Computed values

compound & system & method & Bader charge q of the zirconium atom [e] & total Bader charge of the ligands [e] & outward displacement of the Zr atom [Å] & bond length from the Zr atom to its nearest bonded surface atom [Å] & number of bonds anchoring the zirconium atom to the surface that remain \\
\hline
(100)-oriented β-ZrF4 surface & top Zr atom (originally bonded to 6 F) carrying 1 C2H5 (the surface has 1 F fewer), surface area of 1.54 nm² per cell & r2SCAN+rVV10 & 2.65 & -0.32 & 0.01 & 2.03 & 5 \\